bare rutile SnO2(110), ordered monolayer of the thiol C11H25NS (R-SH → RS* + H*, R = 11-aminoundecyl, H* on a surface anion), 3.11 molecules per nm², 2 per cell; rev-vdW-DF2 (remark: this kind of calculation missed its lab check; sensitive to the slab's thickness; such tilts were far too large); mean tilt of the tails from the surface normal: 55.5 degrees
Nb (space group Im-3m), Cl trapped at a vacancy, Cl coordinated by 5 Nb, vacancy formation energy included, Cl referenced to gas-phase Cl2; PBEsol on rescaled r²SCAN geometries (remark: not checked against measurements); solution energy (without zero-point energy): 0.89 eV; solution energy (with zero-point energy from r2SCAN): 0.91 eV
hydroxylated monoclinic HfO2(-111), with 2.3 terminal OH and 2.3 bridging OH per nm², C atom (in C4H12NSi; bonded to 3 H and C; one of 2 alike) of the adsorbed product of the step O-H* + SiH2(NEt2)2 → O-SiH2(NEt2)* + HNEt2, coverage 0.76 per nm²; PBEsol ΔSCF on r²SCAN+rVV10 geometries (remark: not checked against measurements; the product may have lower forms); core-level C 1s binding-energy shift (relative to C bonded to 3 H and C in gaseous SiH2(NEt2)2): -0.47 eV
ZB GaAs, Mn incorporated on the Ga sublattice (Mn_Ga), charge -1, spin 5/2, about Td symmetry, nucleus: As with 4 Ga at 2.45 to 2.46 Å, 10.13 Å from the atom with the most spin, mean of 12 alike; PBEsol on HSE06 geometries (remark: the isotropic part lacks core polarization; in a test radical the isotropic part was over 25% off the all-electron value); isotropic ⁷⁵As hyperfine coupling a: 1.62 MHz; axial ⁷⁵As hyperfine coupling b (A∥ = a + 2b): 0.13 MHz
Ni3Si (space group Pm-3m), Sn on Ni's site, rich limits set by the pure elements or spontaneous vacancies, ignoring other compounds; PBEsol on r²SCAN geometries (remark: not checked against measurements); solution energy (Ni-rich, Sn from bulk Sn): 1.89 eV; solution energy (Si-rich, Sn from bulk Sn): 1.18 eV
atomic F on the Si-terminated C49-TiSi2(021) surface, axes a < c < b, 1.2 F atoms/nm², most stable site; rev-vdW-DF2 (remark: the real surface would probably be partly covered by its own adatoms); height of F above the clean surface's top atoms: 0.72 Å; distance from F to the nearest Si: 1.73 Å; Bader charge of F: -0.86 e
reaction of Hf(OH)2Cl2 with H2O to form Hf(OH)3Cl and HCl in the gas phase; ωB97X-D3(BJ); activation entropy at 298 K and 1 bar (from separated reactants, singlet path): -142.3 J/(mol K); zero-point contribution to the activation enthalpy (from separated reactants, singlet path): -5.6 kJ/mol
(Li, Sc) co-doped layered hexagonal ZnO with 4.17% Li and 4.17% Sc on the cation sites, layers held flat, stress-free, Zn44Li2Sc2O48 SQS supercell, one configuration; HSE06 on r²SCAN+rVV10 geometries (remark: this method missed its lab check); calculated band gap (counting any defect levels): 2.74 eV
wurtzite BeO, B–B defect pair (B_Be–B_Be), in the q = -2 charge state; DFT-r2SCAN (remark: such values missed their lab check); initial-state O 1s binding-energy shift from the perfect crystal (one atom 3.1 Å from the defect's centre): -2.83 eV; initial-state O 1s binding-energy shift from the perfect crystal (one atom 4.3 Å from the defect's centre): -2.56 eV
amorphous oxide with a metal composition of In:Ga:Zn = 10:1:1, O atom (bonded to 3 In and 1 Zn; 2.90 Å from the defect) at an O vacancy (charge +2; the missing O was bonded to 2 In and 1 Ga; nearest metals Ga at 1.3 Å, In at 2.4 Å, In at 2.5 Å, Zn at 2.9 Å and In at 3.3 Å); DFT-r2SCAN (remark: not checked against measurements; a learned potential made the glass; includes a lasting rearrangement of the glass; without the cell's charged background, about 0.2 eV higher per unit of positive charge; with the core hole its sign may differ); initial-state O 1s binding-energy shift (relative to its element's mean in the defect-free film): 0.41 eV; initial-state O 1s binding-energy shift (relative to the same atom without the defect): 0.17 eV
polar o-ZrO2 with 6.25% of the cations replaced by La and 1.56% of the O sites left vacant as compensation, in-plane lattice fixed to the polar phase's (111) plane at +3% biaxial strain, most stable orientation of this phase, one Zr30La2O63 special quasirandom structure; DFT-PBEsol (remark: not checked against measurements); energy relative to the monoclinic film: 47.1 meV per formula unit
perfect crystal of fcc Cu, normal tension on (11-1) at 0 K, lateral lattice clamped, no shear, smallest repeating cell (slip-free); DFT-PBEsol (remark: not checked against measurements); ideal tensile strength (the highest normal stress): 25.9 GPa